Simulation summary

Within r2SCAN, orthorhombic ordered Sc0.5Al0.5N (space group No. 59) is found to have a density ρ of 4.201 g/cm3, a mean nearest-neighbour (NN) spacing of 2.074 Å, an a of 3.005 Å, a lattice parameter b of 4.375 Å, a unit cell dimension c of 6.010 Å and a mean distance d_avg of the 6 nearest atoms from the Al site of 2.097 Å.
cubic LiTiRhSn (space group No. 216) was studied in r2SCAN, where its density ρ equals 7.474 g/cm3, its mean nearest-neighbour (NN) spacing equals 2.712 Å, its a equals 6.263 Å and its mean distance d_avg of the 8 nearest atoms from the Sn site equals 2.712 Å.
Within r²SCAN+D3(BJ), ZrPtSTeSe2 (space group Cm) is found to have a density ρ of 7.121 g/cm3, a mean nearest-neighbour (NN) spacing of 2.531 Å, an a of 12.12 Å, a lattice parameter b of 7.505 Å, a unit cell dimension c of 8.662 Å and a β angle of the conventional unit cell of 134.4 deg.
trigonal WSn2SSe5 (space group No. 156) was studied in r²SCAN+rVV10, where its density ρ equals 6.564 g/cm3, its mean nearest-neighbour (NN) spacing equals 2.623 Å, its a equals 3.663 Å, its unit cell dimension c equals 18.46 Å and its mean distance d_avg of the 6 nearest atoms from the W site equals 2.591 Å.
Ta2WCu (space group Fm-3m) was studied in r2SCAN, where its density ρ equals 15.72 g/cm3, its mean nearest-neighbour (NN) spacing equals 2.755 Å, its a equals 6.361 Å and its mean distance d_avg of the 8 nearest atoms from the Cu site equals 2.755 Å.
Within r2SCAN, NaLiTiF6 (space group P312) is found to have a density ρ of 3.110 g/cm3, a mean nearest-neighbour (NN) spacing of 1.939 Å, an a of 5.098 Å, a unit cell dimension c of 4.549 Å, an average distance between Li and its 6 nearest neighbours of 2.077 Å and an average distance between Na and its 6 nearest neighbours of 2.223 Å.
rhombohedral NbTa2C2 (space group No. 166) was studied in r2SCAN, where its density ρ equals 12.42 g/cm3, its mean nearest-neighbour (NN) spacing equals 2.184 Å, its a equals 3.146 Å, its unit cell dimension c equals 22.41 Å and its mean distance d_avg of the 3 nearest atoms from the Ta site equals 2.165 Å.
Within r2SCAN, tetragonal TaZnGaGe (space group No. 119) is found to have a density ρ of 10.40 g/cm3, a mean nearest-neighbour (NN) spacing of 2.641 Å, an a of 3.735 Å, a unit cell dimension c of 8.900 Å and a mean distance d_avg of the 12 nearest atoms from the Ge site of 2.817 Å.
Within r2SCAN, cubic MgPdTe (space group No. 216) is found to have a density ρ of 6.676 g/cm3, a mean nearest-neighbour (NN) spacing of 2.753 Å, an a of 6.358 Å and a mean distance d_avg of the 4 nearest atoms from the Mg site of 2.753 Å.
tetragonal Cs2MgSiS4 (space group No. 121) was studied in HSE06, where its density ρ equals 3.211 g/cm3, its mean nearest-neighbour (NN) spacing equals 2.489 Å, its a equals 8.361 Å, its unit cell dimension c equals 6.604 Å and its mean distance d_avg of the 14 nearest atoms from the Cs site equals 3.745 Å.
tetragonal Pb4ZnTeSe4 (space group No. 87) was studied in r2SCAN, where its density ρ equals 7.776 g/cm3, its mean nearest-neighbour (NN) spacing equals 2.827 Å, its a equals 9.654 Å, its unit cell dimension c equals 6.130 Å and its mean distance d_avg of the 6 nearest atoms from the Zn site equals 2.829 Å.
Within r2SCAN, cubic Ba2SnSbO6 (space group No. 225) is found to have a density ρ of 6.901 g/cm3, a mean nearest-neighbour (NN) spacing of 2.256 Å, an a of 8.379 Å and a mean distance d_avg of the 6 nearest atoms from the Sb site of 2.075 Å.
SrPb4S5 (space group Immm) was studied in r2SCAN, where its density ρ equals 6.651 g/cm3, its mean nearest-neighbour (NN) spacing equals 2.991 Å, its a equals 4.237 Å, its lattice parameter b equals 5.987 Å, its unit cell dimension c equals 21.20 Å and its average distance between S and its 6 nearest neighbours equals 2.996 Å.
rhombohedral Li4BaSb2 (space group No. 166) was studied in PBEsol, where its density ρ equals 4.045 g/cm3, its mean nearest-neighbour (NN) spacing equals 2.883 Å, its a equals 4.729 Å, its unit cell dimension c equals 25.98 Å and its mean distance d_avg of the 7 nearest atoms from the Sb site equals 2.870 Å.
Within HSE06, tetragonal Rb2MgSiO4 (space group No. 121) is found to have a density ρ of 3.712 g/cm3, a mean nearest-neighbour (NN) spacing of 1.988 Å, an a of 6.820 Å, a unit cell dimension c of 5.527 Å and an average O-site bond length (first coordination sphere) of 1.662 Å.
Mg2Zn2Se3Te (space group Cm) was studied in r2SCAN, where its density ρ equals 4.340 g/cm3, its mean nearest-neighbour (NN) spacing equals 2.508 Å, its a equals 13.90 Å, its lattice parameter b equals 4.195 Å, its unit cell dimension c equals 7.252 Å and its β angle of the conventional unit cell equals 100.1 deg.
Within r2SCAN, trigonal Zr2Nb4C3 (space group No. 164) is found to have a density ρ of 7.260 g/cm3, a mean nearest-neighbour (NN) spacing of 2.224 Å, an a of 3.186 Å, a unit cell dimension c of 15.36 Å and a mean distance d_avg of the 3 nearest atoms from the Zr site of 2.303 Å.
Within r2SCAN, AgAl5 (space group P-62m) is found to have a density ρ of 4.090 g/cm3, a mean nearest-neighbour (NN) spacing of 2.829 Å, an a of 4.905 Å, a unit cell dimension c of 4.730 Å and a mean distance d_avg of the 12 nearest atoms from the Al site of 2.853 Å.
Within r2SCAN, MgSn2O5 (space group Cmcm) is found to have a density ρ of 5.463 g/cm3, a mean nearest-neighbour (NN) spacing of 2.013 Å, an a of 3.941 Å, a lattice parameter b of 10.32 Å, a unit cell dimension c of 10.21 Å and an average Sn-site bond length (first coordination sphere) of 1.994 Å.
Within r2SCAN, trigonal ordered Ba0.5Sr0.5ZnIn (space group No. 164) is found to have a density ρ of 5.570 g/cm3, a mean nearest-neighbour (NN) spacing of 3.057 Å, an a of 4.898 Å, a unit cell dimension c of 8.397 Å and a mean distance d_avg of the 3 nearest atoms from the In site of 2.829 Å.
Within PBEsol, tetragonal CaCoCu2O4 (space group No. 123) is found to have a density ρ of 5.191 g/cm3, a mean nearest-neighbour (NN) spacing of 1.962 Å, an a of 5.405 Å, a unit cell dimension c of 3.177 Å and a mean distance d_avg of the 8 nearest atoms from the Ca site of 2.515 Å.
monoclinic ordered SnCdSe0.5Te1.5 (space group No. 6) was studied in r2SCAN, where its density ρ equals 5.644 g/cm3, its mean nearest-neighbour (NN) spacing equals 2.822 Å, its a equals 7.640 Å, its lattice parameter b equals 4.419 Å, its unit cell dimension c equals 8.443 Å and its β angle of the conventional unit cell equals 107.5 deg.
TiZrNi (space group I4mm) was studied in r2SCAN, where its density ρ equals 6.644 g/cm3, its mean nearest-neighbour (NN) spacing equals 2.649 Å, its a equals 3.060 Å, its unit cell dimension c equals 10.56 Å and its mean distance d_avg of the 14 nearest atoms from the Zr site equals 3.023 Å.
orthorhombic PtCd3 (space group No. 47) was studied in r2SCAN, where its density ρ equals 11.81 g/cm3, its mean nearest-neighbour (NN) spacing equals 2.890 Å, its a equals 3.053 Å, its lattice parameter b equals 4.050 Å, its unit cell dimension c equals 6.053 Å and its mean distance d_avg of the 12 nearest atoms from the Cd site equals 2.994 Å.
orthorhombic MgGeZn2O4 (space group No. 25) was studied in rVV10, where its density ρ equals 4.355 g/cm3, its mean nearest-neighbour (NN) spacing equals 2.001 Å, its a equals 3.360 Å, its lattice parameter b equals 7.085 Å, its unit cell dimension c equals 4.673 Å and its mean distance d_avg of the 4 nearest atoms from the Ge site equals 2.107 Å.
Within r2SCAN, tetragonal HfTa2N (space group No. 129) is found to have a density ρ of 15.23 g/cm3, a mean nearest-neighbour (NN) spacing of 2.310 Å, an a of 3.289 Å, a unit cell dimension c of 11.17 Å and an average Ta-site bond length (first coordination sphere) of 2.797 Å.
rhombohedral ordered In0.4Al0.6As0.8P0.2 (space group No. 160) was studied in r2SCAN, where its density ρ equals 4.348 g/cm3, its mean nearest-neighbour (NN) spacing equals 2.479 Å, its a equals 4.102 Å, its unit cell dimension c equals 50.43 Å and its mean distance d_avg of the 4 nearest atoms from the P site equals 2.489 Å.
monoclinic BAl4Sb5 (space group No. 8) was studied in r2SCAN, where its density ρ equals 4.475 g/cm3, its mean nearest-neighbour (NN) spacing equals 2.525 Å, its a equals 14.05 Å, its lattice parameter b equals 4.222 Å, its unit cell dimension c equals 10.42 Å and its β angle of the conventional unit cell equals 119.1 deg.
Within r2SCAN, Hf3MoRu2 (space group P4/mmm) is found to have a density ρ of 13.35 g/cm3, a mean nearest-neighbour (NN) spacing of 2.812 Å, an a of 3.242 Å, a unit cell dimension c of 9.859 Å and an average Hf-site bond length (first coordination sphere) of 2.969 Å.
Within PBEsol, tetragonal Ti5MoSb2 (space group No. 115) is found to have a density ρ of 7.161 g/cm3, a mean nearest-neighbour (NN) spacing of 2.629 Å, an a of 5.115 Å, a unit cell dimension c of 5.130 Å and a mean distance d_avg of the 14 nearest atoms from the Mo site of 2.969 Å.
LiCuGa2Se3S (space group Cm) was studied in HSE06, where its density ρ equals 4.590 g/cm3, its mean nearest-neighbour (NN) spacing equals 2.363 Å, its a equals 7.781 Å, its lattice parameter b equals 7.691 Å, its unit cell dimension c equals 6.948 Å and its β angle of the conventional unit cell equals 123.5 deg.
orthorhombic Sc3Ti2GaCo6 (space group No. 71) was studied in r2SCAN (remark: doubtful), where its density ρ equals 6.487 g/cm3, its mean nearest-neighbour (NN) spacing equals 2.594 Å, its a equals 4.293 Å, its lattice parameter b equals 6.062 Å, its unit cell dimension c equals 12.87 Å and its average distance between Ti and its 8 nearest neighbours equals 2.602 Å.